PBE0-D3(BJ) predicts that gaseous TiF3Cl has a dipole moment μ of 0.15 D, an orbital energy of the HOMO of -10.21 eV, a computed H-L gap of 6.94 eV, a zero-point energy (ZPE) of 22.6 kJ/mol, a S⦵(298 K) of 330 J/(mol K) and a strongest infrared absorption peak, harmonic wavenumber of 804 cm⁻¹.
PBEsol gives interstitial O at the 1/2⟨111⟩ 71° mixed dislocation in Mo (Im-3m) (Burgers vector 1/2⟨111⟩, line along ⟨111⟩, glide plane (110), one defect per 8.1 Å of line) a shortest bond length of O at the dislocation core of 2.05 Å, a Löwdin Q(O), core site of -0.60 e, a core-centre distance of the minimum-energy site of 1.8 Å and a Voronoi excess volume of its most favourable core site before segregation of 6.2 %.
PBEsol predicts that tetragonal MoSi2 (r2SCAN structure) has a Fermi velocity averaged over the Fermi surface of 6.11 ×10⁵ m/s.
r2SCAN+rVV10//rev-vdW-DF2 predicts that *N(CH3)2 → *CH3NCH2 + *H on the Al/Rh-terminated RhAl(110) facet (remark: not checked against measurements) has a reaction energy relative to isolated adsorbed species, without coadsorbate interactions of -0.07 eV.
LAK + defect scattering theory predicts that interstitial B in NiSi2 (Fm-3m) (remark: not checked against measurements; the real crystal may never be dilute in its defects) has a dilute-limit defect resistivity per at.% of 9.45 μΩ cm per at.%.
LAK predicts that HfIr3 (Pm-3m, cubic) (r2SCAN structure) has an areal ballistic conductance for transport normal to the (001) plane of 0.864 ×10¹⁵ S/m², an areal ballistic conductance for transport normal to the (110) plane of 0.831 ×10¹⁵ S/m² and an areal ballistic conductance for transport normal to the (111) plane of 0.839 ×10¹⁵ S/m².
HSE06 gives Cu on the Ga site (CuGa) in zinc blende GaAs (F-43m, cubic) (in its lowest form at each charge) a V_rel (q = 0) of -4.5 Å^3, a biaxial strain coefficient of the formation energy, (001) plane, tensile strain positive, charge state q = 0 of 23 meV/%, a strain sensitivity of the defect formation energy under [110] uniaxial tensile stress, signed minimum over orientations (q = 0) of -11 meV/% and a maximum ∂E_form/∂ε over orientations, uniaxial tension along [110] with lateral relaxation, charge state 0 of 34 meV/%.
transition-state theory on ωB97M-V//PBE0-D3(BJ) gives the gas-phase reaction Y(vinyl)3 → YH(vinyl)2 + C2H2 (remark: not checked against measurements; the saddle lies below the separated products) a common logarithm of the unimolecular rate coefficient in the high-pressure limit (s⁻¹), 200 °C of -4.1, a common logarithm of the unimolecular rate coefficient in the high-pressure limit (s⁻¹), 300 °C of -0.5 and a common logarithm of the unimolecular rate coefficient in the high-pressure limit (s⁻¹), 400 °C of 1.6.
r2SCAN gives cobalt substituted for aluminum at the coincidence interface of Al3Sc(111) and oxygen-terminated alpha-quartz SiO2(0001) (substituting on the most compressed Al site, one solute atom per 0.87 nm², matched at 3:4 surface cells, rotated by 30°, SiO2 strained by 1.7% and 1.7%) (remark: not checked against measurements; an idealized interface, with no sites tried inside the SiO2; the partner has distorted; a lower structure may exist; the solute relaxes over 1 Å off that site) an impurity segregation energy with respect to a substitutional lattice site in bulk Al3Sc (negative if bound) of -0.47 eV.
r2SCAN with semicore states gives an O atom (bonded to 3 In and 1 Zn at 2.04 to 2.29 Å) in a-In–Ga–Zn–O with cation ratio In:Ga:Zn = 4:1:1 (defect-free, quenched sample 2) (remark: such values missed their lab check; a learned potential made the glass) a ¹⁷O C_Q of 1.51 MHz.
r2SCAN gives vacancy-mediated Si diffusion in HfN (Fm-3m, cubic) (on Hf's site, paired with a vacancy of Hf) (remark: not checked against measurements; activation energies built on it missed their lab check) a migration barrier in all three dimensions of 3.96 eV and a highest transition-state energy among the impurity hops, referenced to the ground-state impurity–vacancy complex of 0.58 eV.
r2SCAN gives C on O's site next to interstitial H in monoclinic ZrO2 (P21/c) (charge -1, at a 4-fold site of O, C1 symmetry, local vibrational mode: the highest of 2, mainly a stretch of C-H) (remark: the structure may be metastable in r2SCAN) a harmonic wavenumber ν̃ of 2979 cm⁻¹, a harmonic vibrational frequency of the deuterated defect (H → D) of 2187 cm⁻¹ and a vibrational frequency in the harmonic approximation with the defect's C labelled as ¹³C rather than ¹²C of 2970 cm⁻¹.
ωB97X-D3(BJ) gives gaseous SiH2MeCl⁺ (doublet, cation of: chloro(methyl)silane) a H-Si-H bond angle of 121 deg.
HSE06 on r2SCAN+rVV10 geometries predicts that a van der Waals stack of 4 WSe2 layers ordered AbA, BcB, CaC, AbA from the bottom up (sites lettered from the bottom, anions in capitals, in an applied vertical field D/ε0, positive upward, atoms held fixed, steps are vacuum above minus below, without the applied field's own drop) (remark: not checked against measurements) has an electrostatic potential difference at -2 V/nm (above minus below, excluding the applied field's own drop) of -4539.5 mV, an electrostatic potential difference at 0 V/nm (above minus below, excluding the applied field's own drop) of -135.1 mV and an electrostatic potential difference at 2 V/nm (above minus below, excluding the applied field's own drop) of 4269.0 mV.
RPBE//r2SCAN+rVV10 gives the removal of one surface atom as AlH3(g) on initially bare Al(100), after adsorbing 12.6 H per nm² (1.27 nm² cell) (remark: not checked against measurements; an upper bound) a removal energy at the easiest site found, with any ligands taken from the surface of 1.08 eV.
rev-vdW-DF2 gives the reaction H2O* + Cl* → HCl* + OH* on Si-terminated Mo5Si3(110) an oxygen-hydrogen distance in the activated complex (bond being broken) of 1.24 Å, a TS H···Cl distance (bond formation) of 1.52 Å, a magnitude of the TS imaginary frequency with the slab atoms held fixed of 131 cm⁻¹, a transition-state net Bader charge of the adsorbate of -0.64 e and an E_ZPE(TS) − E_ZPE(IS) of -0.10 eV.